Calculated properties

- GeCl₃(O₂CH)⁺ → Cl⁺ + GeCl₂(O₂CH) in the gas phase: ωB97M-V//ωB97X-D3(BJ) (remark: not checked against measurements) D(0 K) 6.30 eV
- gas-phase dissociation InH(OiPr)⁺ → In(OiPr)⁺ + H: ωB97M-V//ωB97X-D3(BJ) (remark: not checked against measurements) D(0 K) 2.40 eV
- gas-phase dissociation SnCl(NMe2)⁻ → Sn(NMe2)⁻ + Cl: ωB97M-V//ωB97X-D3(BJ) (remark: not checked against measurements) D(0 K) 4.39 eV
- GeHBr₃⁺ → Br⁺ + GeHBr₂ in the gas phase: ωB97M-V//ωB97X-D3(BJ) (remark: not checked against measurements) D(0 K) 4.70 eV
- IrH(CO)⁺ → H⁺ + Ir(CO) in the gas phase: ωB97M-V//ωB97X-D3(BJ) (remark: not checked against measurements; includes a large, rough spin-orbit shift) D(0 K) 8.01 eV
- gas-phase dissociation Si(nBu)F2⁺ → Si(nBu)F + F⁺: ωB97M-V//ωB97X-D3(BJ) (remark: not checked against measurements) D(0 K) 15.63 eV
- gas-phase fragmentation of the PCl₅⁻ anion to PCl₄⁻ and atomic chlorine: ωB97M-V//ωB97X-D3(BJ) (remark: not checked against measurements) D(0 K) 1.46 eV
- breakup of free MoCl(OH)⁺ into the OH⁺ fragment ion and its neutral partner MoCl: ωB97M-V//ωB97X-D3(BJ) (remark: not checked against measurements) D(0 K) 9.11 eV
- gas-phase dissociation c-C5HF7⁺ → C5F7⁺ (SMILES FC1=[C]C(F)(F)C(F)(F)C1(F)F) (rearranged) + H, parent molecule: 1,3,3,4,4,5,5-heptafluorocyclopentene: ωB97M-V//ωB97X-D3(BJ) (remark: not checked against measurements) D(0 K) 1.85 eV
- the gas-phase dissociation AlCl2(dmp)⁺ → AlCl2 + dmp⁺ (rearranged), dmp: 3-dimethylaminopropyl: ωB97M-V//ωB97X-D3(BJ) (remark: not checked against measurements) D(0 K) 1.41 eV
- gas-phase dissociation SiMe(NMe2)2⁺ → SiMe(NMe2) + NMe2⁺: ωB97M-V//ωB97X-D3(BJ) (remark: not checked against measurements; a ground state's spin is unsure; the ion is taken intact, though it has a lower isomer) D(0 K) 5.92 eV
- loss of O⁻ from gaseous SbO₂Cl⁻ to give SbOCl: ωB97M-V//ωB97X-D3(BJ) (remark: not checked against measurements) D(0 K) 4.08 eV